Computed values

| compound | system | theory | remark | segregation energy from the ninth atomic layer to the fourth atomic layer (between the dimer rows) (negative if favourable) [eV] | segregation energy from the ninth atomic layer to the fourth atomic layer (under a dimer row) (negative if favourable) [eV] |
|---|---|---|---|---|---|
| clean Si(001)-(2×1) under −1.5% biaxial strain | neutral Ga atom on Si's site, 2.29 nm² cell | RPBE//r2SCAN+rVV10 | r2SCAN+rVV10 missed its lab check; includes a rearrangement of the surface; may include the trapping of the dopant's carrier | -0.04 | -0.08 |